Computed values

amorphous Al<sub>2</sub>O<sub>3</sub> with 7.2 OH/nm², reaction [C2H3O2]* + AlMe3 → Me* + [C2H3O2]AlMe2* (AlMe3 = trimethylaluminium) at a full inhibitor layer of acetic acid (bound by AcOH + OH* → C2H3O2* + H2O; 5.4 per nm²), less one molecule per cell,, 1.11 nm² cell; optB88-vdW//r2SCAN+rVV10 (remark: not checked against measurements; one patch of a glass that a learned potential made; the reference layer relaxed to a lower form; the slab has a lower form); energy of the transition state with respect to the separated reactants: 0.36 eV; barrier height measured from the adsorbed state: 1.86 eV
clean Mo(110) surface, reaction MoCl5 → MoCl4* + Cl* at a full inhibitor layer of isopropanol (bound by iPrOH → C3H7O* + ½ H2; 3.9 per nm²), 1.54 nm² cell; optB88-vdW//r2SCAN+rVV10 (remark: not checked against measurements; other bonds change too; the inhibitors move aside, over an unknown barrier); energy of the transition state with respect to the separated reactants: -4.36 eV; ΔE<sub>rxn</sub> (separated reactants → adsorbed products): -4.49 eV